NbPd2 (space group No. 71), r2SCAN-relaxed structure, a < b < c; r²SCAN with spin–orbit coupling; ballistic conductance per area (across the (001) plane) 0.585 ×10¹⁵ S/m²; ballistic conductance per area (across the (100) plane) 1.06 ×10¹⁵ S/m²; ballistic conductance per area (across the (010) plane) 0.920 ×10¹⁵ S/m²; ballistic conductance per area (across the (110) plane) 1.03 ×10¹⁵ S/m²; ballistic conductance per area (across the (101) plane) 1.04 ×10¹⁵ S/m²; ballistic conductance per area (across the (011) plane) 0.871 ×10¹⁵ S/m²
B2 MgRh; r²SCAN (remark: not checked against measurements); ballistic conductance per area (across the (001) plane) 0.956 ×10¹⁵ S/m²; ballistic conductance per area (across the (110) plane) 0.967 ×10¹⁵ S/m²; ballistic conductance per area (across the (111) plane) 1.00 ×10¹⁵ S/m²; ballistic conductance per area (mean over all planes) 0.971 ×10¹⁵ S/m²
sodium thallide (NaTl) (space group No. 63), r2SCAN-relaxed structure, c < b < a; GGA-PBEsol; ballistic conductance per area (across the (111) plane) 0.472 ×10¹⁵ S/m²
La3Pd5Si (space group No. 74), r2SCAN-relaxed structure, a < c < b; LAK; ballistic conductance per area (across the (111) plane) 0.239 ×10¹⁵ S/m²
lanthanum ditelluride (LaTe2) (space group No. 28), after r2SCAN structural relaxation, unit cell with b < a < c; r²SCAN (remark: without dispersion, so weakly bound layers or chains may lie too far apart; its Fermi surface is small, so slight doping could change this greatly); ballistic conductance per area (across the (111) plane) 0.0138 ×10¹⁵ S/m²
YPd2Ga (space group No. 62), r2SCAN-relaxed structure, c < b < a; LAK; ballistic conductance per area (across the (111) plane) 0.443 ×10¹⁵ S/m²
PtTl2 (space group No. 140), r²SCAN geometry; r²SCAN; ballistic conductance per area (across the (001) plane) 0.406 ×10¹⁵ S/m²; ballistic conductance per area (across the (100) plane) 0.503 ×10¹⁵ S/m²; ballistic conductance per area (across the (110) plane) 0.478 ×10¹⁵ S/m²; ballistic conductance per area (across the (101) plane) 0.427 ×10¹⁵ S/m²; ballistic conductance per area (across the (111) plane) 0.451 ×10¹⁵ S/m²
Y2Rh3Ge (space group No. 166), r²SCAN geometry; GGA-PBEsol; ballistic conductance per area (across the (0001) plane) 0.770 ×10¹⁵ S/m²; ballistic conductance per area (across the (10-10) plane) 0.436 ×10¹⁵ S/m²; ballistic conductance per area (across the (11-20) plane) 0.421 ×10¹⁵ S/m²; ballistic conductance per area (across the (10-11) plane) 0.499 ×10¹⁵ S/m²
TiSi2-type titanium digermanide, cell axes in order of increasing length a, b, c; r²SCAN with spin–orbit coupling (remark: not checked against measurements); ballistic conductance per area (across the (111) plane) 0.538 ×10¹⁵ S/m²; ballistic conductance per area (mean over all planes) 0.526 ×10¹⁵ S/m²
Ta2Se8I (space group No. 97), r²SCAN geometry; HSE06 (remark: without dispersion, so weakly bound layers or chains may lie too far apart; this method found a gap on its coarse mesh, which may be false); ballistic conductance per area (across the (001) plane) 0.125 ×10¹⁵ S/m²; ballistic conductance per area (across the (100) plane) 0.00931 ×10¹⁵ S/m²; ballistic conductance per area (across the (110) plane) 0.0104 ×10¹⁵ S/m²; ballistic conductance per area (across the (101) plane) 0.0754 ×10¹⁵ S/m²; ballistic conductance per area (across the (111) plane) 0.0589 ×10¹⁵ S/m²
LiPd2Tl (space group I4/mmm), r2SCAN structure; r²SCAN with spin–orbit coupling; ballistic conductance per area (across the (001) plane) 0.828 ×10¹⁵ S/m²; ballistic conductance per area (across the (100) plane) 0.447 ×10¹⁵ S/m²; ballistic conductance per area (across the (110) plane) 0.512 ×10¹⁵ S/m²; ballistic conductance per area (across the (101) plane) 0.570 ×10¹⁵ S/m²; ballistic conductance per area (across the (111) plane) 0.542 ×10¹⁵ S/m²
Y3Rh2Si3 (space group No. 63), r2SCAN-relaxed structure, a < b < c; HSE06; ballistic conductance per area (across the (001) plane) 0.151 ×10¹⁵ S/m²; ballistic conductance per area (across the (100) plane) 0.315 ×10¹⁵ S/m²; ballistic conductance per area (across the (010) plane) 0.204 ×10¹⁵ S/m²; ballistic conductance per area (across the (110) plane) 0.305 ×10¹⁵ S/m²; ballistic conductance per area (across the (101) plane) 0.309 ×10¹⁵ S/m²; ballistic conductance per area (across the (011) plane) 0.196 ×10¹⁵ S/m²
PtPb3Bi (space group P42/mnm), r2SCAN structure; r²SCAN with spin–orbit coupling (remark: without dispersion, so weakly bound layers or chains may lie too far apart); ballistic conductance per area (across the (001) plane) 0.405 ×10¹⁵ S/m²; ballistic conductance per area (across the (100) plane) 0.188 ×10¹⁵ S/m²; ballistic conductance per area (across the (110) plane) 0.184 ×10¹⁵ S/m²; ballistic conductance per area (across the (101) plane) 0.390 ×10¹⁵ S/m²; ballistic conductance per area (across the (111) plane) 0.374 ×10¹⁵ S/m²
Ca3Au (space group No. 62), after r2SCAN structural relaxation, unit cell with c < a < b; GGA-PBEsol; ballistic conductance per area (across the (001) plane) 0.316 ×10¹⁵ S/m²; ballistic conductance per area (across the (100) plane) 0.280 ×10¹⁵ S/m²; ballistic conductance per area (across the (010) plane) 0.342 ×10¹⁵ S/m²; ballistic conductance per area (across the (110) plane) 0.319 ×10¹⁵ S/m²; ballistic conductance per area (across the (101) plane) 0.289 ×10¹⁵ S/m²; ballistic conductance per area (across the (011) plane) 0.329 ×10¹⁵ S/m²
Ni3Sb (space group No. 59), cell chosen so that a < b; r²SCAN (remark: not checked against measurements); ballistic conductance per area (across the (001) plane) 0.858 ×10¹⁵ S/m²; ballistic conductance per area (across the (100) plane) 0.975 ×10¹⁵ S/m²; ballistic conductance per area (across the (010) plane) 0.743 ×10¹⁵ S/m²; ballistic conductance per area (across the (110) plane) 0.922 ×10¹⁵ S/m²; ballistic conductance per area (across the (101) plane) 0.959 ×10¹⁵ S/m²; ballistic conductance per area (across the (011) plane) 0.796 ×10¹⁵ S/m²
face-centered cubic gold; GGA-PBEsol (remark: not checked against measurements); ballistic conductance per area (across the (001) plane) 0.881 ×10¹⁵ S/m²; ballistic conductance per area (across the (110) plane) 0.917 ×10¹⁵ S/m²; ballistic conductance per area (across the (111) plane) 0.854 ×10¹⁵ S/m²; ballistic conductance per area (mean over all planes) 0.896 ×10¹⁵ S/m²